Computed values

Within r²SCAN, the (011) surface plane of Mn8Si (Fmm2, No. 42) is found to have a surface energy of 1.80 J/m².
Within r²SCAN, the (001) surface plane of Os5TaHf4 (P4/mmm, No. 123) is found to have a surface energy of 2.93 J/m².